Computed values

crystal & symmetry & case & functional & remark & surface energy [J/m2] \\
\hline
Ru2Ni5 & C2/c, #15 & (221) surface & DFT-r2SCAN & - & 2.36 \\
Si2BP & I-42d, #122 & (001) surface & r2SCAN+rVV10 & - & 1.92 \\
Mo3W2Nb4 & P-3m1, #164 & (0001) surface & DFT-r2SCAN & - & 3.01 \\
Al3HoCl12 & P3112, #151 & (10-10) surface & r2SCAN+rVV10 & - & 0.11 \\
InAlO3 & Pnma & (100) surface & DFT-r2SCAN & - & 1.62 \\
Cs2Te2 & Pbam, #55 & (021) surface & DFT-r2SCAN & - & 0.19 \\
Ga2Zr2Mg & P4/mbm, #127 & (001) surface & DFT-r2SCAN & - & 1.98 \\
hexagonal Al4SiC4 & - & (20-21) surface & DFT-r2SCAN & may be polar & 2.07 \\
ordered Mg0.2Zn0.8Se & I-4, #82 & (132) surface & r2SCAN+rVV10 & - & 0.57 \\
La2Pt4Ga3 & Cmce & (101) surface & DFT-r2SCAN & - & 1.09 \\
RuNiLaSrO6 & Pc, #7 & (111) surface & DFT-r2SCAN & - & 1.39 \\
Be2ZnSe3 & Imm2, #44 & (010) surface & DFT-r2SCAN & - & 0.51 \\
Al5Zr4 & I4/mmm, #139 & (301) surface & DFT-r2SCAN & - & 1.71 \\
Co9Ge4H2 & Fmm2, #42 & (100) surface & DFT-r2SCAN & - & 1.08 \\
Ni3PtSi4 & P21/m & (001) surface, no spin & DFT-r2SCAN & - & 1.73 \\
Al2Zr3N & P4132, #213 & (310) surface & DFT-r2SCAN & - & 1.91 \\
HfTaFe4 & P-3m1 & (01-12) surface & r2SCAN+rVV10 & - & 3.12 \\
paralaurionite (PbOHCl) & - & (100) surface & r2SCAN+rVV10 & - & 0.33 \\
ordered In0.5Ga0.5Bi & P-4m2, #115 & (112) surface & DFT-PBEsol & - & 0.40 \\
Al6MoTi & P4/mmm, #123 & (113) surface & DFT-r2SCAN & - & 1.80 \\
HgCuAgSiS4 & I-4, #82 & (001) surface & r2SCAN+rVV10 & may be polar & 1.23 \\
ordered Ti2Ga2.5Al0.5 & P4/m, #83 & (210) surface & DFT-r2SCAN & - & 1.69 \\
Ag8SiS6 & Pna21 & (100) surface & DFT-r2SCAN & - & 0.31 \\
Sc2Ge2O7 & P21/c, #14 & (111) surface & DFT-r2SCAN & - & 1.20 \\